- CuB4O7 (Cmcm), (110) surface: r2SCAN+U ionization energy 7.5 eV
- Ca$_7$Zn$_{24}$GeO$_{32}$ (No. 1), NM calculation: B3LYP formation energy -1.9 eV/atom